DFT results

- GaFeMn6N2 in Fm-3m, #225: DFT-PBEsol N(E) within ~0.4 eV of EF 0.940 states/eV per atom, DOS spin polarization near EF -6.46 %, highest spin moment of any atom 2.586 Bohr magnetons
- Sc2TeS in P63/mmc, (11-20) surface, 7.6 Å film: DFT-PBEsol N(E) within ~0.4 eV of EF 0.717 states/eV per atom
- In2ZnAg9 in P4/mmm, #123, cadmium atom occupying an indium lattice site, 1/4 substitution: r²SCAN+rVV10 N(E) within ~0.4 eV of EF 0.281 states/eV per atom
- Sr2IrCoSi2 in P-4m2, Pt substituting for Ir, 1 in 4: r²SCAN+rVV10 N(E) within ~0.4 eV of EF 0.474 states/eV per atom
- Al2Zn2La in I4/mmm, #139, neutral aluminum-site vacancy, 25-atom simulation cell: DFT-PBEsol N(E) within ~0.4 eV of EF 0.406 states/eV per atom
- SnNiMn in F-43m, #216: DFT (LDA) N(E) within ~0.4 eV of EF 0.628 states/eV per atom, DOS spin polarization near EF 0.58 %, highest spin moment of any atom 3.587 Bohr magnetons
- PdPtFe5Mn in Amm2, #38, silver atom occupying a palladium lattice site, 1/4 substitution: DFT-PBEsol (remark: doubtful: it relaxed to a cell whose proportions differ from the given one's by over 8%) N(E) within ~0.4 eV of EF 0.968 states/eV per atom, DOS spin polarization near EF -28.52 %, net μ_spin per cell 69.54 Bohr magnetons, highest spin moment of any atom 3.255 Bohr magnetons
- V5Mo in P-3m1, Nb substituting for V (site 1 of 3), 1 in 30: DFT-PBEsol N(E) within ~0.4 eV of EF 1.367 states/eV per atom
- NiPd3Fe4 in I4/mmm, #139: BEEF-vdW N(E) within ~0.4 eV of EF 0.726 states/eV per atom, DOS spin polarization near EF -58.55 %, highest spin moment of any atom 2.845 Bohr magnetons
- Ta2NbV2C5 in R3m, #160, neutral vanadium-site vacancy (site 1 of 2), 40-atom simulation cell: SCAN+rVV10 N(E) within ~0.4 eV of EF 0.357 states/eV per atom
- W5V3 in Im-3m, #229: DFT-r2SCAN N(E) within ~0.4 eV of EF 0.625 states/eV per atom
- Ge6Si5C3 in Cm, #8, phosphorus atom occupying a carbon lattice site (next to 4 Ge), 1/6 substitution: HISS N(E) within ~0.4 eV of EF 0.105 states/eV per atom
- MoSi7C8 in P3m1, #156: HSE03 N(E) within ~0.4 eV of EF 0.091 states/eV per atom
- HfOsP in P31m: MS-B86bl N(E) within ~0.4 eV of EF 0.446 states/eV per atom
- IrZrBa in P4/nmm, #129, neutral barium-site vacancy, 24-atom simulation cell: DFT-PBEsol N(E) within ~0.4 eV of EF 0.858 states/eV per atom
- A15 Ti3Ir in Pm-3n: DFT-PBEsol N(E) within ~0.4 eV of EF 1.303 states/eV per atom
- Au7Pd2 in P-31m, #162, nickel atom occupying a gold lattice site (next to 6 Au and 6 Pd), 1/21 substitution: DFT-PBEsol N(E) within ~0.4 eV of EF 0.486 states/eV per atom
- L12 FeNi3, gold atom occupying an iron lattice site, 1/8 substitution: AM05 N(E) within ~0.4 eV of EF 0.912 states/eV per atom, DOS spin polarization near EF -56.73 %, net μ_spin per cell 34.25 Bohr magnetons, highest spin moment of any atom 2.882 Bohr magnetons
- ZnHf2 in I4/mmm, #139, tantalum atom occupying a hafnium lattice site, 1/18 substitution: DFT-r2SCAN N(E) within ~0.4 eV of EF 0.641 states/eV per atom
- Al6IrLa in P4/mmm, #123, zirconium atom occupying a lanthanum lattice site, 1/4 substitution: optB88-vdW N(E) within ~0.4 eV of EF 0.338 states/eV per atom
- Co3UScGe in P63mc, #186: AM05 N(E) within ~0.4 eV of EF 1.171 states/eV per atom, mixing energy relative to U2Co3Ge and Sc2Co3Ge in the P63/mmc structure 67.75 meV atom⁻¹
- La2Rh2Au in Cmmm, neutral Au vacancy, 25-atom cell: r²SCAN+D3(BJ) N(E) within ~0.4 eV of EF 0.612 states/eV per atom
- Sn3AuPd12 in P4/mmm, #123: r²SCAN+SOC N(E) within ~0.4 eV of EF 0.662 states/eV per atom
- NiPdGe in P4/nmm, #129: DFT-HSE06 N(E) within ~0.4 eV of EF 0.143 states/eV per atom
- Bi2FeZr3Sc3 in P-62m, #189: DFT-r2SCAN N(E) within ~0.4 eV of EF 1.107 states/eV per atom
- ZnRh2Ge in Fm-3m, #225: HSEsol N(E) within ~0.4 eV of EF 0.328 states/eV per atom
- Zn3Pt4ScSr2 in C222, #21, copper atom occupying a zinc lattice site (5-fold site), 1/9 substitution: vdW-DF3-opt1 N(E) within ~0.4 eV of EF 0.439 states/eV per atom
- RbF2 in I4/mmm, #139, chlorine atom occupying a fluorine lattice site, 1/16 substitution: DFT-r2SCAN N(E) within ~0.4 eV of EF 0.803 states/eV per atom
- Y5Si3 in P63/mcm, #193: v2-sregTM N(E) within ~0.4 eV of EF 0.629 states/eV per atom
- ordered Ta0.75Nb0.25W in Pmmm, #47, titanium atom occupying a niobium lattice site, 1/4 substitution: MS-B86bl N(E) within ~0.4 eV of EF 0.793 states/eV per atom
- YPdBC in P4/nmm: DFT (LDA) N(E) within ~0.4 eV of EF 0.222 states/eV per atom
- Rh7Cr in Fm-3m, #225, neutral rhodium-site vacancy (next to 2 Cr and 10 Rh), 32-atom simulation cell: DFT-r2SCAN N(E) within ~0.4 eV of EF 1.123 states/eV per atom, DOS spin polarization near EF 14.31 %, net μ_spin per cell 8.468 Bohr magnetons, highest spin moment of any atom 3.139 Bohr magnetons